Computed values

## zuktamrurite (iron diphosphide), N_P
r2SCAN with HSE06 band edges results
unpaired electrons (charge +1): 1
unpaired electrons (charge 0): 0.00

## FeSi2 (iron disilicide) [#64], Sb_Si, 16g (0.13, 0.23, 0.45)
r2SCAN with HSE06 band edges results
remark: further charges may be stable
unpaired electrons (charge +1): 0.00
unpaired electrons (charge 0): 1